First-principles data

compound & case & functional & remark & result \\
\hline
interstitial O near the interface of SiO2 on 4H-SiC(11-20) & 0.6 Å into the amorphous SiO2 from interface 1, bonded to 2 Si at charge +2, bonded to 2 Si at charge -2, Fermi level at the VBM of 4H-SiC, against O2 molecules & hybrid DFT (HSE06) & one site in one model; its rebonding leaves an atom further out short of a bond; its depth differs with its charge; not checked against measurements & formation energy for a defect charge of -1 1.36 eV \\
atomic hydrogen on the Si-terminated (011) surface of MnP-type RhSi (lattice axes b < a < c), precovered with 20.2 Rh atoms per nm² & slab cell with a surface area of 1.58 nm² & r²SCAN+rVV10//rev-vdW-DF2 & the same calculation in rev-vdW-DF2 missed its lab check on clean surfaces & ΔE$_{f}$ (vs. H$_{2}$(g)) -0.67 eV; ΔE$_{ads}$ relative to the clean surface (positive = weaker adsorption) -0.29 eV \\
As vacancy near the Al$_{2}$O$_{3}$/cation-terminated In$_{0.5}$Ga$_{0.5}$As(001) interface & 4.9 Å into the In0.5Ga0.5As from interface 1, the upper cation-terminated (001) face of In0.5Ga0.5As against Al2O3, at a site bonded to 2 Ga + 2 In, Fermi level at the VBM of In0.5Ga0.5As, against grey As & hybrid DFT (HSE06) & one site in one model; includes a wider rearrangement of the stack; not checked against measurements & formation energy for a defect charge of +1 2.14 eV; formation energy for a defect charge of -2 4.84 eV \\
near-interfacial V_O in an amorphous Y$_{2}$O$_{3}$/SiO$_{2}$ bilayer, both layers amorphous & layer: amorphous SiO$_{2}$, distance from interface 1: 0.2 Å, bonded atoms: 2 Si + 1 Y, Fermi level: VBM of a-Y$_{2}$O$_{3}$, reference: O$_{2}$ molecules & DFT (r2SCAN) & one site in one model; not converged with the cell's size; not checked against measurements & formation energy for a defect charge of +2 4.36 eV \\